Computed values

We ran DFT-HSE06 on ordered Hf₀.₂₅Zr₀.₇₅O₂ (P1, No. 1) and found that its calculated band gap is 5.6 eV.
When Hf3ZrCN3 (Pmmm) is calculated with HSEsol, the calculated band gap is 0.0 eV.
When Ba₄P₂O (Cmce, No. 64) (+1% biaxial strain in the (001) plane) is calculated with AK13, the calculated band gap is 2.4 eV.
We ran DD-r2SCANH on SnPbSe₂ (P6₃mc, No. 186) and found that its calculated band gap is 1.0 eV.
We ran Hartree-Fock on BaAs (P-6m2) (on the lattice of BaSb) and found that its calculated band gap is 5.5 eV.
We ran DFT-r2SCAN on Ta₂TiNb₃ (R3̄m, No. 166) and found that its calculated band gap is 0.0 eV.
When ScTaO₄ (I4₁md, No. 109) is calculated with TASK, the calculated band gap is 4.4 eV.
When InFeF₆ (P1̄, No. 2) (-1.5% uniaxial strain along [11-20]) is calculated with DFT-HSE06, the calculated band gap is 5.1 eV.
When BaPdInZn2 (I4mm) is calculated with DFT-HSE06, the calculated band gap is 0.0 eV.
When ordered LiTa₀.₅Nb₀.₅O₃ (Amm2, No. 38) (-0.5% biaxial strain in the (001) plane) is calculated with revPBE0+SOC, the calculated band gap is 5.8 eV.
When ordered Sr₀.₅Ca₀.₅BiO₃ (R3, No. 146) is calculated with HLE16, the calculated band gap is 2.1 eV.
We ran HSE12s on Ge₂MnSe₄ (R3̄m, No. 166) (at 3 GPa) and found that its calculated band gap is 0.0 eV.
When ZrNi6Si4 (P-6m2) is calculated with HSE12s, the calculated band gap is 0.0 eV.
We ran mBJ on Ag₃AlGa₂O₆ (C2/m, No. 12) and found that its calculated band gap is 1.9 eV.
We ran WC on Hf₂V₃Pt (R3̄m, No. 166) and found that its calculated band gap is 0.0 eV.
We ran r2SCANh on ordered Hg₀.₂Cd₀.₈S₀.₂Te₀.₈ (R3m, No. 160) (+0.8% biaxial strain in the (0001) plane) and found that its calculated band gap is 0.8 eV.
When MgO (P3m1, No. 156) is calculated with r2SCANh, the calculated band gap is 5.1 eV. Measurements on MgO (Fm-3m) find a band gap of 7.8 eV (direct).
When kesterite-type Cu₂ZnSnS₄ (-1.2% biaxial strain in the (001) plane) is calculated with DFT-HSE06, the calculated band gap is 1.3 eV.
When YSc₅Se₃S₃ (Cm, No. 8) is calculated with DFT-HSE06, the calculated band gap is 0.0 eV.
We ran DFT-HSE06 on SrMoF₆ (P312, No. 149) and found that its calculated band gap is 2.3 eV.
We ran TM on Ti₃WNi₂ (P4/mmm, No. 123) (on the lattice of Ti3WIr2) and found that its calculated band gap is 0.0 eV.
We ran DFT-HSE06 on Ba₂AuP (R3̄m, No. 166) and found that its calculated band gap is 1.2 eV.
When Ag2In2TeSe3 (C2) is calculated with DFT-HSE06, the calculated band gap is 0.9 eV.
We ran PBEsol+SOC on CuIr₂ (P3̄m1, No. 164) and found that its calculated band gap is 0.0 eV.